Calculated properties

* AlMe3 adsorbed on dried amorphous SiO2, with strained, exposed Si and 1.4 free OH per nm², coverage 0.69 per nm², intact: CCSD(T)-corrected RPA+rSE//r2SCAN+rVV10 (remark: not checked against measurements; partly dissociated, with a bond stretched by over 18%; one small patch, and a learned potential made the glass; counts from the monomer, though the vapour can be largely dimers; the surface is metastable, as it has a lower form; at best metastable, as a reacted form is lower in r2SCAN+rVV10) adsorption energy (negative if bound) -1.37 eV
* amorphous TiO2 with 4.1 OH/nm², reaction O-[C5H13O2Si]* + HfCl4 → O-HfCl3* + [C5H13O2Si]Cl* at a full inhibitor layer of trimethoxy(propyl)silane (bound by Si(nPr)(OMe)3 + H* → SiC5H13O2* + CH4O; 2.0 per nm²), less one molecule per cell,, 1.46 nm² cell: optB88-vdW//r2SCAN+rVV10 (remark: not checked against measurements; one patch of a glass that a learned potential made) transition-state energy (relative to the separated reactants) -0.43 eV, activation barrier (from the adsorbed state) 1.36 eV
* cyclo[C(CH2CH3)CCHCHCH]* + * → cyclo[C(CHCH3)CCHCHCH]* + H* over Ru(10-15): rev-vdW-DF2 (remark: this method missed its lab check) activation barrier from the adsorbed reactant 0.44 eV
* one bromine atom incorporated on the tantalum sublattice of TaSi2 at 4.2 Å below the silicon-terminated (10-12) face, Br relaxes off the site: r2SCAN+rVV10 on rescaled rev-vdW-DF2 geometries (remark: the same calculation in rev-vdW-DF2 missed its lab check on pure metals; a host atom moved far off its site) substitution energy (Br taken from gaseous HBr minus ½ H2, Ta returned to solid Ta) 6.35 eV